DFT results

r2SCAN+rVV10 predicts that antipolar orthorhombic Pbca HfO<sub>2</sub> with an erbium cation fraction of 6.25% and a compensating oxygen-vacancy concentration of 1.56% of O sites (epitaxially strained to the (111) plane of the polar phase at +2% biaxial strain, in its own lowest-energy orientation, single Hf<sub>30</sub>Er<sub>2</sub>O<sub>63</sub> SQS) has an effective coordination number around Er of 6.9, an average bond length of Er of 2.296 Å, an effective coordination number around Hf of 6.6, an average bond length of Hf of 2.140 Å, an effective coordination number around O of 3.4 and an average bond length of O of 2.145 Å.